* gaseous RuMeF3, name: trifluoro(methyl)ruthenium: G0W0@ωB97X-D3(BJ)//ωB97X-D3(BJ) (remark: not checked against measurements; a ground state's spin is unsure) electron binding energy of occupied level 7, numbered downward from the highest with degenerate levels taken together 13.6 eV, electron binding energy of occupied level 8, numbered downward from the highest with degenerate levels taken together 14.2 eV, electron binding energy of occupied level 9, numbered downward from the highest with degenerate levels taken together 14.3 eV, electron binding energy of occupied level 10, numbered downward from the highest with degenerate levels taken together 14.3 eV, electron binding energy of occupied level 11, numbered downward from the highest with degenerate levels taken together 14.7 eV, electron binding energy of occupied level 12, numbered downward from the highest with degenerate levels taken together 15.0 eV
* Mn substituting for Al at the coincidence interface of NiAl(110) with N-terminated wurtzite AlN(000-1), substituting for Al 0.9 Å from the interface plane, one solute atom per 0.93 nm², matched at 8:11 surface cells, rotated by 12.4°, AlN strained by 3.7% and -2.7%: DFT-r2SCAN (remark: not checked against measurements; an idealized interface, with no sites tried inside the AlN) solute segregation energy, referenced to a substitutional site in bulk NiAl (negative values favour segregation) -0.07 eV
* SiH₃SiHSiH₃ adsorbed on Si-terminated NbSi₂(101̄2) precovered with 5.2 I per nm², supercell area of 1.53 nm²: optB88-vdW//rev-vdW-DF2 (remark: the same calculation in rev-vdW-DF2 missed its lab check on clean surfaces; the surface itself rearranges; the layer rearranges into a higher form than its reference, and a lower one may exist; an adsorbed state may be short-lived) E_ads − E_ads(clean surface), positive if weaker 0.61 eV
* HN(CH₃)₂ on Al-terminated Ni₂Al₃(101̄1): detailed balance with unit sticking on RPBE//rev-vdW-DF2 (remark: the same calculation in rev-vdW-DF2 missed its lab check on binding energies) desorption rate constant at 200 °C, log10(k/s⁻¹) 10.8, desorption rate constant at 300 °C, log10(k/s⁻¹) 11.8, desorption rate constant at 400 °C, log10(k/s⁻¹) 12.5
* amorphous In-Ga mixed oxide with a molar In-to-Ga ratio of 1:2, O atom (neighbours Ga at 1.92 Å (which has 4 O), In at 2.11 Å (5 O), In at 2.14 Å (6 O), Ga at 2.23 Å (6 O)), no defects, quench #2, broadening = 1 eV, energy calibrated to expt. ZnO peak: r2SCAN with a full core hole (remark: not checked against measurements; a learned potential made the glass) cross section at the 1st of 3 maxima in the O K-edge NEXAFS spectrum 1.10 Mb, O K-edge XANES peak height (absolute cross section, 2nd of 3 peaks) 1.12 Mb, oxygen K-edge X-ray absorption cross section at peak 3 of 3 0.39 Mb
* NbC (Fm3̄m), Reᵢ diffusion: DFT-r2SCAN (remark: not checked against measurements) activation energy for migration in three dimensions 0.81 eV, dissolution energy of Re at the rate-limiting saddle point (reference: bulk rhenium) 9.93 eV
* COOH adsorbate on Ru(101̄5) predosed with 2.2 tmm per square nanometre, 1.35 nm² cell, tmm: trimethylenemethane: optB88-vdW//rev-vdW-DF2 (remark: the same calculation in rev-vdW-DF2 missed its lab check on clean surfaces; the layer rearranges into a lower form than its reference; the search may have missed a lower arrangement of the layer) formation energy (gas-phase references: H₂O, CH₄, H₂) 0.77 eV, E_ads − E_ads(clean surface), positive if weaker 0.07 eV
* reaction SiH₂I₂* → SiHI₂* + H* on Ni/Si-terminated NiSi(111) with 1.9 dmap (1-dimethylamino-2-propoxide) per nm² preadsorbed, 1.54 nm² cell, dmap: 1-dimethylamino-2-propoxide: RPBE//rev-vdW-DF2 (remark: not checked against measurements; the layer rearranges into a lower form than its reference; the layer has a lower arrangement that the search missed) ΔE of reaction with adsorbates at infinite separation -0.32 eV
* Al_Si near the SiO₂/Al₀.₂₅Ga₀.₇₅N polar-face interfaces, 2.4 Å deep in a-SiO₂ beyond interface no. 1 (metal-polar Al₀.₂₅Ga₀.₇₅N(0001)), site bound to 4 O: DFT-r2SCAN (remark: one site in one model; shallow levels aren't counted) stable charge state for EF from EV to EC in Al₀.₂₅Ga₀.₇₅N -1 e
* H-terminated Si(100)-(2×1) with one H per dimer atom, reaction Si-H* + GaMe3 → Si-Me* + GaHMe2 (ligand's swap with surface hydrogen), cell area 1.18 nm²: r2SCAN+rVV10 (remark: not checked against measurements) ΔE‡ relative to the adsorbed reactants 1.10 eV, transition-state energy relative to the separated reactants 0.64 eV, E(TS) − E(adsorbed products) 1.16 eV, overall Ea (max. rise from any state to a later state, incl. desorption) 1.10 eV
* isolated slab with 6 metal-atom layers built from bulk antipolar Pbca Hf₀.₅Zr₀.₅O₂ in the (010) orientation, cations ordered in alternating Hf and Zr planes, 2 HF added to each face of the 51 Å² surface cell, Miller indices for a 10.0 × 5.2 × 5.1 Å cell: r2SCAN on r2SCAN+rVV10 geometries (remark: not checked against measurements; sensitive to the arrangement of H) magnitude of the vacuum-level step across the film 0.08 eV
* SiH₂I₂ + HN(CH₃)₂ → SiH₂IN(CH₃)₂ + HI (gas-phase protonolysis): collision-limit rate theory on PBE0-D3(BJ)//ωB97X-D3(BJ) (remark: the same calculation in ωB97M-V missed its lab check on rates; no saddle was found, and the real rate may be far lower) log10 of an upper limit on the rate constant (cm³ molecule⁻¹ s⁻¹) at 100 °C in the high-pressure limit -12.1, log10 of an upper limit on the rate constant (cm³ molecule⁻¹ s⁻¹) at 200 °C in the high-pressure limit -11.8, log10 of an upper limit on the rate constant (cm³ molecule⁻¹ s⁻¹) at 300 °C in the high-pressure limit -11.6, log10 of an upper limit on the rate constant (cm³ molecule⁻¹ s⁻¹) at 400 °C in the high-pressure limit -11.4
* reactant complex of the gas-phase oxygen transfer Ir(C2H4)(acac) + N2O → IrO(C2H4)(acac) + N2, singlet; acac: acetylacetonate: PW6B95-D3(BJ)//ωB97X-D3(BJ) (remark: not checked against measurements; strong spin-orbit coupling is left out) H_rel (298 K, separated reactants as zero) -139.5 kJ/mol
* Mo (Im3̄m), Re_Mo at a ⟨100⟩-type edge dislocation, b = ⟨100⟩, ξ ∥ ⟨011⟩, (011) glide plane, defect repeated periodically every 8.9 Å along the line: RPBE on PBEsol geometries (remark: the same calculation in r2SCAN missed its lab check in other metals) Eb to the dislocation, positive if attractive 0.47 eV
* reaction Al(hfac)Cl* → Al(hfac)* + Cl* on Al/Cu-terminated η2-CuAl(001) (axes b < c < a), hfac: hexafluoroacetylacetonate: optB88-vdW//rev-vdW-DF2 (remark: this method puts whole depositions too far uphill) ΔE of reaction with adsorbates at infinite separation 0.50 eV
* single In atom adsorbed on monolayer MoSe₂: transition-state theory on PBEsol with r2SCAN+rVV10's prefactor (remark: the same calculation in r2SCAN+rVV10 missed its lab check on barriers) adatom hop rate per path along the easy diffusion direction at 25 °C 3.2e+10 s⁻¹, adatom hop rate per path along the easy diffusion direction at 100 °C 7.4e+10 s⁻¹
* monoclinic HfO₂ (P2₁/c), C–La defect pair (C_O–La_Hf), at the O site with 3 Hf neighbors (average distance 2.08 Å), spin moment 1 μB in the +2 charge state and 2 μB in the +1 charge state, with the +1 charge state in a metastable structure: DFT-HSE06 (remark: it has rearranged away from the named sites; one charge is never the lowest (negative U); such values missed their lab check) free-to-bound emission linewidth at 0 K (electron capture in charge state +2) 0.49 eV
* initially bare ZrN(100) after substitution of 4.8 N per nm², each by 3 F, removal of one surface atom as ZrF4(g), 0.84 nm² supercell: RPBE//r2SCAN+rVV10 (remark: not checked against measurements; a rebuilt layer, which a real surface needn't reach; an upper bound; its electronic state is in doubt) lowest removal energy found among the sites, with any ligands supplied by the surface 0.82 eV
* amorphous SiO2 on amorphous InGaZnO4, Si atom (bonded to 4 O at 1.58 to 1.68 Å; 3.3 Å from the defect's centre; 0.3 Å into the amorphous SiO2 from the interface) at an O vacancy (charge +2; 3.2 Å into the amorphous SiO2 from the interface) in a stack: HSE06 ΔSCF (remark: atoms' shifts narrowly missed their lab check; one small model of the interface; includes a wider rearrangement of the stack; atoms move off their sites; the frozen core made Si's shifts 12% too large in test molecules) EB(Si 2p, with defect) − EB(Si 2p, same atom without defect) 0.91 eV
* reactant-complex minimum on the gas-phase potential energy surface for the protolysis ZrCl₄ + CH₃CH(CH₃)OH → Zr(CH₃CH(CH₃)O)Cl₃ + HCl, spin-zero state: ωB97X-D3(BJ) r(H–Cl) for the bond made in the reaction 2.67 Å, Mayer bond index of the H-Cl bond that the reaction creates 0.00
* OH-terminated α-quartz SiO₂(0001) (9.7 geminal silanols/nm²), etch step (*O)2Si(OH)2 + HF(g) + HF(g) → (*O)2SiF(OH) + HF(g) + H2O(g) (HF replacing OH, with a second HF as the proton's relay), 1.44 nm² supercell: ωB97M-V//r2SCAN+rVV10 with a CCSD(T) cluster correction (remark: not checked against measurements) joint adsorption energy of both molecules prior to reaction, with negative values for bound states -0.90 eV
* 180° domain wall on (010) in ferroelectric orthorhombic Pca2_1 HfO₂ with La substituted for Hf at the wall, with the tetragonal pattern reversed and the polar layers in register, which is locally Pbca, at +1% biaxial strain across the polar axis, charge -1, defect at (0, 0, 0) of the non-polar parent's cell, one defect per 53 Å² of wall, wall moving with oxygen crossing the cation plane: r2SCAN+rVV10 (remark: not checked against measurements) domain-wall motion barrier without the defect, for the same wall area 0.860 eV
* rutile TiO₂ with 1 Ti replaced by In and 1 by Ta in a supercell of 16 formula units, most stable configuration found, fully relaxed cell, monoclinic Cm, parent rutile axes with a ≤ b, monodomain, constant strain, T = 0 K: DFT-PBEsol (remark: the same calculation in r2SCAN+rVV10 missed its lab check; the rutile cell can't hold a distortion that may lower it; functionals disagree on how polar it is; the cell is polar, so this may be a frozen ferroelectric's response; undoped rutile TiO2 comes out much too soft) effective dielectric constant along the b axis over a ±1 MV/cm field range 241, change in b-axis polarization from 0 to 1 MV/cm, for the stiffer sign of the field 21.06 μC/cm², charged energy density for a b-axis field of 1 MV/cm with the dielectrically stiffer polarity 8.99 J/cm³, induced polarization ΔP at E = 1 MV/cm in the more polarizable sense of b 21.46 μC/cm², b-axis energy storage density (ESD) at 1 MV/cm in the softer sense 9.24 J/cm³
* cyclo[CH2CHCHCHCHCH] adsorbed on Ir(100): optB88-vdW//rev-vdW-DF2 (remark: the same calculation in rev-vdW-DF2 missed its lab check) formation energy referenced to gas-phase CH₄ and H₂ 3.39 eV